First-principles data

DFT (PBEsol) gives an InGa$_2$N$_3$(100) slab (space group Cmc2$_1$, #36) (14.9 Å thick layer) an ionization energy of 6.1 eV.
vdW-DF gives the (110) surface of CoSbO4 (space group Imma) (8.4 Å film) an ionization energy of 6.0 eV.
DFT (PBEsol) predicts that a neutral Ti vacancy (VTi) in titanium monosilicide (TiSi) (space group Cmmm, #65) (periodic cell with 32 atoms) has a mean outward shift of the defect site's first shell of neighbours of -0.059 Å and a largest shift of a host atom of 0.145 Å.
PET-MAD-S 1.6 (machine-learned potential) gives zinc-blende Si$_{0.5}$Ge$_{0.5}$ (space group F$\bar{4}$3m, #216) a bulk modulus of 78 GPa.
DFT (PBEsol) gives a (111) film of AuBi2 (about 8 Å thick, with Sn for the outermost Bi) (remark: doubtful) a density of states within about 0.2 eV of the Fermi level of 0.312 states/eV per atom.
When HfO2 (phase not stated) is measured, the formation enthalpy is -1113 kJ/mol, or -3.8458 eV/atom (298 K). revPBE gives HfO2 (space group P42/nmc) a formation energy of -3.2 eV per atom.
DFT (PBEsol) gives an As-on-Ge substitution (AsGe) in ordered Ge$_{0.125}$Si$_{0.875}$ (space group Pm, #6) (on 1 of 4 sublattice sites) a calculated gap between filled and empty levels of 0.000 eV.
DFT (LDA) predicts that a Ga$_3$SbS$_4$(100) slab (space group I4/mmm, #139) (13.7 Å thick layer) (remark: doubtful: it includes the strain energy of another functional's geometry) has a surface energy of 0.3 J/m².
DFT (r2SCAN) predicts that an alpha-tin(110) slab (7.1 Å thick hydrogen-passivated film) has an electron affinity of 3.7 eV.
DFT (r2SCAN) gives YScPt$_2$Bi$_2$ (space group P$\bar{4}$m2, #115) a volume of 24 Å³ per atom.
rev-vdW-DF2 predicts that a sheet of RuPd$_4$AlI$_2$ (space group I4/mmm, #139) (2L) has a density of states within about 0.2 eV of the Fermi level of 0.788 states/eV per atom.
revPBE predicts that ordered LiTa$_{0.5}$Nb$_{0.5}$O$_3$ (space group C2, #5) has a hole mass (harmonic mean over directions) of 1.706 m_e.
In experiments on Hf0.5Ti0.5O2 (orthorhombic, Pbcn), the optical gap is 3.42 eV (film, as deposited, indirect allowed transition, XPS Hf:Ti 0.48:0.52, optical absorption). hybrid DFT (HSE06) predicts that an ordered Hf$_{0.5}$Ti$_{0.5}$O$_2$(001) slab (space group P2/c, #13) (7.7 Å thick layer) has a calculated band gap of 3.8 eV.
DFT (PBEsol) gives FeB-type LaSi (space group Pnma) a density of states within about 0.4 eV of the Fermi level of 0.808 states/eV per atom.
DFT (PBE) predicts that the (010) surface of TiMoAl6 (space group C2/m) (7.6 Å film) has a density of states within about 0.2 eV of the Fermi level of 0.649 states/eV per atom.
rVV10 predicts that NbWMo2Te8 (space group P-6m2) has a volume of 27 Å³ per atom.
DFT (PBE) predicts that a TiNiSi$_4$(11$\bar{2}$0) slab (space group R$\bar{3}$m, #166) (7.3 Å thick layer) has a density of states within about 0.2 eV of the Fermi level of 0.471 states/eV per atom.
DFT (r2SCAN) gives a neutral H interstitial defect (H$_\text{i}$) in ordered Sn$_{0.5}$Ge$_{0.5}$O$_2$ (space group P2/c, #13) (24-atom supercell, referenced to the pure elements) a formation energy of 1.9 eV.
DFT (r2SCAN) predicts that a neutral Se vacancy (VSe) (site 2 of 3) in a sheet of ordered GeS$_{0.25}$Se$_{0.75}$ (periodic cell with 32 atoms) (remark: doubtful: the k-points may have missed a band edge, or a crossing of bands) has a calculated widest gap near the Fermi level of 0.931 eV and a calculated gap between filled and empty levels of 0.931 eV.
DFT (PBEsol) gives a RuNbO$_4$(100) slab (space group Cmmm, #65) (13.0 Å thick layer) a surface energy of 1.1 J/m².
PBE+rVV10L gives a Ge-on-Si substitution (GeSi) (site 2 of 2) in palladium silicide (Pd$_2$Si) (space group P31m, #157) (on 1 of 9 sublattice sites) (remark: doubtful: it includes the strain energy of another functional's geometry) a substitution energy of 0.7 eV.
HSE06@PBE gives the (010) surface of Ge2SiN4 (space group P21/m) (4.5 Å film) an electron affinity of 5.1 eV.
PET-OMat-S (machine-learned potential) predicts that the (100) surface of O'3-NaNiO2 (space group C2/m) (10.0 Å film) has a surface energy of 1.1 J/m².
LAK gives BiSb$_7$ (space group R3m, #160) a calculated gap between filled and empty levels of 0.000 eV.